formula	symmetry	functional	remark	result	experimental value
monoclinic (CH3OCl)(HCl)	#4	r2SCAN+D4	-	formation energy from the elements -0.6 eV per atom	-
triclinic Li3Co2O5	#2	r2SCAN+U	-	formation energy from the elements -1.7 eV per atom	-
Co3Ge	P63/mmc	r²SCAN	the magnetic order is undecided	total magnetic moment per atom 1.1 μB/atom	-
orthorhombic EuB2O3F2	#30	r²SCAN	-	density ρ 5.55 g/cm³; E_compound − E_competing phases 60 meV atom⁻¹; atomisation energy per atom 6.21 eV per atom	-
TbPtIn	P-62m	PBE	-	volume per atom 22 Å^3/atom	-
hafnon (HfSiO4)	-	r²SCAN	-	total magnetic moment per atom 0.0 μB/atom	-
Cs3PdAu	Pnma	PBE	-	formation energy from the elements -0.1 eV per atom	-
Na2Se2	P63/mmc	HSE06	-	calculated energy gap 1.4 eV	-
monoclinic Na4PdSe2S	#12	optB86b-vdW	-	formation energy from the elements -0.9 eV per atom	-
orthorhombic HoRuGe	#62	PBE	-	bulk modulus B0 126 GPa	-
trigonal B2PS	#164	HSE06	-	calculated energy gap 1.7 eV	-
hexagonal RbTiCl3	#194	r2SCAN+rVV10	-	volume per atom 25 Å^3/atom	-
cubic In2TeCl6	#225	DD-RSH-CAM with spin-orbit coupling	-	calculated DD-RSH-CAM minimum direct gap minus fundamental gap 0.18 eV	-
hexagonal Sr2RhSi3	#191	r²SCAN	-	total magnetic moment per atom 0.0 μB/atom	-
tetragonal MnFe4Al8	#139	r²SCAN	-	volume per atom 13 Å^3/atom	-
monoclinic AgPbAuS2	#15	HSE06	-	calculated smallest valence-to-conduction band separation at the same k-point 1.58 eV	-
orthorhombic TaRhGe	#62	PBE	-	volume per atom 16 Å^3/atom	-
orthorhombic BaCu2SnSe4	#40	r2SCAN+rVV10	-	formation energy from the elements -0.9 eV per atom	-
B2 PdAl(111) surface	-	r²SCAN	-	γ_surf 1.6 J/m2	-
tetragonal Rb2PtI4	#123	HSE06	-	volume per atom 48 Å^3/atom	-
monoclinic Ba2SiSe4	#11	PBE	-	density ρ 4.68 g/cm³; atomisation energy per atom 4.17 eV per atom	density 4.9 g/cm³ (monoclinic, calculated from X-ray cell)
orthorhombic CuHgSBr	#51	r2SCAN+rVV10	-	density ρ 6.65 g/cm³; E_compound − E_competing phases 26 meV atom⁻¹; atomisation energy per atom 2.72 eV per atom	CuHgSBr (orthorhombic): density 6.58 g/cm³ (295 K, calculated from X-ray cell)
tetragonal LaRuSi	#129	r²SCAN	-	density ρ 6.86 g/cm³; E_compound − E_competing phases -32 meV atom⁻¹; atomisation energy per atom 5.81 eV per atom; density of states at the Fermi level 0.73 per eV per atom	-
TlLaCo2O6	P21	r2SCAN+U	-	calculated smallest valence-to-conduction band separation at the same k-point 1.38 eV	-